The neutral point defect H_i in ordered Si0.5Ge0.5 (space group R-3m) (52-atom cell, Ge-rich growth conditions) was studied in SevenNet-0 (machine-learned potential), where its formation energy equals 0.8 eV.
Within PW91, the point defect La_Sr in ordered Ba0.75Sr0.25S (space group Pm-3m) (1 in every 4 substituted) (remark: doubtful: it includes the strain energy of another functional's geometry) is found to have a substitution energy of 0.4 eV.
Within optB88-vdW, the (110) face of mercuric telluride (space group F-43m) (9.4 Å thick) (remark: doubtful: it includes the strain energy of another functional's geometry) is found to have a surface energy γ of 0.3 J/m^2.
The point defect Pb_Al in ScGaAl2N4 (space group P-42m) (1 in every 8 substituted) was studied in DFT-PBEsol, where its theoretical max. energy gap near EF equals 1.568 eV and its theoretical energy gap between occupied and unoccupied states equals 0.000 eV.
The (11-20) face of SnGe4STe4 (space group R3m) (4.2 Å thick) was studied in DFT-r2SCAN, where its EA equals 3.9 eV.
Within DFT-PBEsol, titanium orthosilicate (space group Cmmm) (remark: doubtful) is found to have a mean high-frequency relative permittivity of 5.739 and a long-wavelength index of refraction (isotropic average) of 2.396.
In2AlGaO6 (space group R3) was studied in DFT-r2SCAN, where its hole eff. mass (directional harmonic avg.) equals 1.714 m₀, its GH equals 93.32 GPa, its Hill Young's modulus EH equals 240.4 GPa, its second-order elastic constant C11 equals 371.8 GPa, its second-order elastic constant C12 equals 166.2 GPa and its second-order elastic constant C13 equals 101.9 GPa.
Within PBE+D3(BJ), a sheet of Janus SnSSe (space group P3m1) (3 layers) (remark: doubtful) is found to have an EA of 5.0 eV.